Computed values

According to r²SCAN+rVV10, 1T-Gd$_2$CCl$_2$ has a modulus of rigidity of 23.0 GPa, a Young's modulus of elasticity of 58.0 GPa, a Poisson ratio of 0.26, a volumetric mass density of 5.88 g/cm^3, a K of 32.7 GPa and an A^U of 4.0.
At the r²SCAN level, CuMnHfSe$_4$ (space group Imma) shows a worst-axis resistivity scaling figure of merit ρ$_0$ × λ of 64.2 ×10⁻¹⁶ Ω m² and a spin polarization of the current of 99 %.
At the r²SCAN+rVV10 level, AuSn$_3$Sb$_2$ (space group Immm) shows a 5s orbital population per Sb atom (occupied states) of 1.7, a band center ε_5s − E$_F$ of occupied Sb states of -9.13 eV, a 5p orbital population per Sb atom (occupied states) of 3.2 and a band center ε_5p − E$_F$ of occupied Sb states of -3.26 eV.
At the r²SCAN level, AgAlSnS$_4$ (space group I$\bar{4}$) shows a K/G of 2.15, a speed of sound (longitudinal) of 3.93 km/s, a S-wave velocity V$_S$ of 2.10 km/s, a mean sound speed of 2.35 km/s, a θ$_D$ of 242 K and a theoretical minimum κ$_L$ of 0.54 W m-1 K-1.